Computed values

HfSbSe4 (C2/m) by r²SCAN+rVV10 => electric field gradient Vzz at Hf -2.47 ×10²¹ V/m², electric field gradient asymmetry η at the hafnium nucleus 0.59, Hf NQCC (absolute value) 201 MHz, highest Hf NQR frequency 41.5 MHz, electric field gradient Vzz at Sb 4.46 ×10²¹ V/m², electric field gradient asymmetry η at the antimony nucleus 0.20